First-principles data

## WBaSe₄ (I4₁/amd), +2% biaxial strain in the (001) plane
DFT-r2SCAN results
mean electronic relative permittivity: 4.793
long-wavelength refractive index (mean over directions): 2.189

## Ca₄Si₂Se₇S (Pm), +1.6% biaxial strain in the (100) plane, other dimensions held
DFT-r2SCAN results
mean electronic relative permittivity: 5.238
long-wavelength refractive index (mean over directions): 2.289

## Zn₃MgCd₂O₆ (P1)
DFT-r2SCAN results
remark: doubtful
mean electronic relative permittivity: 4.657
long-wavelength refractive index (mean over directions): 2.158

## PbSrCl₄ (R3̄m), 1 + 1 superlattice
DFT-PBEsol results
mean electronic relative permittivity: 3.871
mean lattice thermal conductivity at 300 K: 1.056 W/(m K)
lattice thermal conductivity across the c axis at 300 K: 1.087 W/(m K)
lattice thermal conductivity along the c axis at 300 K: 0.996 W/(m K)
mean lattice thermal conductivity at 300 K with a single isotope of each element: 1.058 W/(m K)
long-wavelength refractive index (mean over directions): 1.968

## InGaSTe (Pm)
DFT-PBEsol results
remark: doubtful
mean electronic relative permittivity: 14.30
long-wavelength refractive index (mean over directions): 3.782

## K2Se (Fdd2)
DFT-PBEsol results
mean electronic relative permittivity: 3.654
long-wavelength refractive index (mean over directions): 1.912
lowest optical phonon at the zone centre (negative if imaginary): 21.44 cm⁻¹

## AgLaRb₂I₆ (P3̄m1)
DFT-PBEsol results
mean electronic relative permittivity: 4.168
long-wavelength refractive index (mean over directions): 2.042
birefringence (extraordinary less ordinary index): 0.033

## Rb2MgI3Cl (Immm)
DFT (LDA) results
mean electronic relative permittivity: 3.317
long-wavelength refractive index (mean over directions): 1.821

## Hf3Ge3N8 (R-3m)
DFT-PBEsol results
mean electronic relative permittivity: 8.713
long-wavelength refractive index (mean over directions): 2.952

## In2SnTe2S3 (P1)
DFT-PBEsol results
remark: doubtful
mean electronic relative permittivity: 7.439
long-wavelength refractive index (mean over directions): 2.728

## Zn₂HgS₃ (P6₃mc)
DFT-PBEsol results
remark: doubtful
mean electronic relative permittivity: 7.307
mean lattice thermal conductivity at 300 K: 3.060 W/(m K)
lattice thermal conductivity across the c axis at 300 K: 3.754 W/(m K)
lattice thermal conductivity along the c axis at 300 K: 1.673 W/(m K)
mean lattice thermal conductivity at 300 K with a single isotope of each element: 3.165 W/(m K)
long-wavelength refractive index (mean over directions): 2.703

## AgCaSbO₄ (I4̄)
AM05 results
remark: doubtful
mean electronic relative permittivity: 3.403
long-wavelength refractive index (mean over directions): 1.845

## CdZnMg₂Se₄ (Cm)
DFT-PBEsol results
mean electronic relative permittivity: 5.964
long-wavelength refractive index (mean over directions): 2.442

## aluminum nitride (Fm3̄m)
DFT-r2SCAN results
mean electronic relative permittivity: 4.749
long-wavelength refractive index (mean over directions): 2.179
birefringence (extraordinary less ordinary index): 0.000
measured: AlN (P63mc): electronic permittivity 4.6, refractive index 2.11 (at 1550 nm, 300 K)

## ScSF (P4/nmm)
DFT-r2SCAN results
remark: doubtful
mean electronic relative permittivity: 7.439
long-wavelength refractive index (mean over directions): 2.728

## Al₂Ga₂S₂TeSe₃ (P1)
DFT-PBEsol results
mean electronic relative permittivity: 7.073
long-wavelength refractive index (mean over directions): 2.660

## HfTlRbF₆ (P312), on the lattice of CsTlHfF6
DFT-r2SCAN results
mean electronic relative permittivity: 2.022
long-wavelength refractive index (mean over directions): 1.422
birefringence (extraordinary less ordinary index): -0.080

## Ca4AsBiO (I4mm)
HLE16 results
mean electronic relative permittivity: 8.117
long-wavelength refractive index (mean over directions): 2.849

## In3Ga2AlP6 (P-4m2)
DFT-PBEsol results
remark: doubtful
mean electronic relative permittivity: 10.57
mean lattice thermal conductivity at 300 K: 35.61 W/(m K)
lattice thermal conductivity across the c axis at 300 K: 40.51 W/(m K)
lattice thermal conductivity along the c axis at 300 K: 25.82 W/(m K)
mean lattice thermal conductivity at 300 K with a single isotope of each element: 36.19 W/(m K)
long-wavelength refractive index (mean over directions): 3.252

## Ca2Ga2Al2Se3S5 (P1)
DFT-PBEsol results
remark: doubtful: this method may have relaxed the cell to another structure than the given one
mean electronic relative permittivity: 5.737

## Li2CaPbBr6 (R3)
DFT-r2SCAN results
mean electronic relative permittivity: 3.607
long-wavelength refractive index (mean over directions): 1.899
birefringence (extraordinary less ordinary index): -0.023

## HfTlS₂Cl (P2₁/m), +1.5% uniaxial strain along [010]
DFT-PBEsol results
remark: doubtful
mean electronic relative permittivity: 7.025
long-wavelength refractive index (mean over directions): 2.650

## In3GaTeS3 (Pm)
r²SCAN+D3(BJ) results
mean electronic relative permittivity: 9.230
long-wavelength refractive index (mean over directions): 3.038

## SnIn₂S₅ (P1)
DFT-PBEsol results
mean electronic relative permittivity: 5.946
long-wavelength refractive index (mean over directions): 2.438

## TiBaN₂ (I4̄2d)
r²SCAN+D3(BJ)-ATM results
mean electronic relative permittivity: 6.981
long-wavelength refractive index (mean over directions): 2.642
birefringence (extraordinary less ordinary index): -0.137

## InLi₂RbBr₆ (R3̄)
r²SCAN+D3(BJ)-ATM results
mean electronic relative permittivity: 2.876
long-wavelength refractive index (mean over directions): 1.696
birefringence (extraordinary less ordinary index): -0.140

## KAg2Cl3 (Immm)
DFT-PBEsol results
mean electronic relative permittivity: 3.819
long-wavelength refractive index (mean over directions): 1.954

## In₂Zn₂MgO₆ (R3m), -2% biaxial strain in the (11-20) plane
DFT-PBEsol results
remark: doubtful
mean electronic relative permittivity: 4.679
long-wavelength refractive index (mean over directions): 2.163

## B₂Al₄P₅As (P3m1)
DFT-r2SCAN results
remark: doubtful
mean electronic relative permittivity: 8.529
long-wavelength refractive index (mean over directions): 2.920

## Mg₃CaC₈ (Immm)
DFT-r2SCAN results
mean electronic relative permittivity: 3.778
long-wavelength refractive index (mean over directions): 1.944

## TiZr₂HfO₈ (P4̄2m)
r²SCAN+D3(BJ)-ATM results
mean electronic relative permittivity: 5.241
long-wavelength refractive index (mean over directions): 2.289
birefringence (extraordinary less ordinary index): -0.005

## Sr₄SiGeO₈ (F222)
r²SCAN+D3(BJ)-ATM results
mean electronic relative permittivity: 2.984
long-wavelength refractive index (mean over directions): 1.727